DFT results

[ωB97M-V/SMD//B3LYP-D4 with no outer waters] aqueous [Co(C3H4N2)2(H2O)4]²⁺ ion, octahedral, quartet, ligand bound by 2 ring N, protonated at ring N ×2; ligand, in any protonation state: pyrazole: lowest Wiberg bond order from Co to the ligand's ring N = 0.22, highest Wiberg bond order from Co to the ligand's ring N = 0.23, lowest Wiberg bond order from Co to water = 0.13, highest Wiberg bond order from Co to water = 0.15